β-silicon nitride, Cr on the Si site, net spin 2 μB at charge 0 and 3 μB at charge -1 / hybrid DFT (HSE06) (remark: such energies were too low in their lab check) / photon energy of vertical emission on electron capture at charge 0, if radiative: 2.34 eV / vertical excitation energy from the defect level to the CBM, initial charge state -1: 4.08 eV / vertical photoluminescence energy for hole capture at charge -1: 1.68 eV / Franck-Condon photoionization energy for hole release from charge 0: 3.42 eV
monoclinic HfO2 (P21/c), vanadium (V, which isn't a vacancy) on Hf's site, net spin 1 μB at charge 0 and 2 μB at charge -1 / DFT (r2SCAN) (remark: the host also self-traps holes; such energies were too low in their lab check) / vertical photoluminescence energy for hole capture at charge -1: 1.13 eV / Franck-Condon photoionization energy for hole release from charge 0: 3.12 eV
alpha-quartz silica, native O interstitial, net spin 1 μB at charge +1 and 0 μB at charge 0, in a metastable form at charge +1 / DD-r2SCAN (remark: such values missed their lab check) / photon energy of vertical emission on electron capture at charge +1, if radiative: 5.79 eV / vertical excitation energy from the defect level to the CBM, initial charge state 0: 9.77 eV / vertical photoluminescence energy for hole capture at charge 0: 0.81 eV / Franck-Condon photoionization energy for hole release from charge +1: 4.79 eV
4H-silicon carbide, Be on the C site, on the quasi-cubic site of C, net spin 2 μB at charge +2 and 3 μB at charge +1, in a metastable form at charge +2 / HISS (remark: it has rearranged away from the named sites; one charge is never the lowest (negative U); such values missed their lab check) / photon energy of vertical emission on electron capture at charge +2, if radiative: 1.28 eV / Franck-Condon photoionization energy for hole release from charge +2: 2.40 eV
β-gallium(III) oxide, vacancy on the Ga sublattice, on the Ga site with 4 O neighbours at a mean 1.84 Å, net spin 2 μB at charge -1 and 1 μB at charge -2, in a metastable form at charge -2 / HISS (remark: one charge is never the lowest (negative U); the host also self-traps holes; such values missed their lab check) / vertical photoluminescence energy for hole capture at charge -2: 1.48 eV / Franck-Condon photoionization energy for hole release from charge -1: 4.33 eV
IGZO (InGaZnO4) (P2/m, No. 10), Rh on the Ga site, with its cations ordered, net spin 0 μB at charge +2 and 1 μB at charge +1 / HISS (remark: such values missed their lab check) / photon energy of vertical emission on electron capture at charge +2, if radiative: 1.82 eV / Franck-Condon photoionization energy for hole release from charge +2: 2.22 eV
baddeleyite (zirconium dioxide), F interstitial, net spin 1 μB at charge 0 and 0 μB at charge -1, in a metastable form at charge -1 / HISS (remark: such values missed their lab check) / photon energy of vertical emission on electron capture at charge 0, if radiative: 1.92 eV / vertical excitation energy from the defect level to the CBM, initial charge state -1: 5.59 eV
diamond cubic Si (Fd-3m), Sn on Si's site next to a vacancy of Si, net spin 1 μB at charge +1 and 2 μB at charge 0 / DD-r2SCAN (remark: it has rearranged away from the named sites; the spin is unsure; such values missed their lab check) / photon energy of vertical emission on electron capture at charge +1, if radiative: 0.93 eV / vertical excitation energy from the defect level to the CBM, initial charge state 0: 0.99 eV / vertical photoluminescence energy for hole capture at charge 0: 0.16 eV / Franck-Condon photoionization energy for hole release from charge +1: 0.22 eV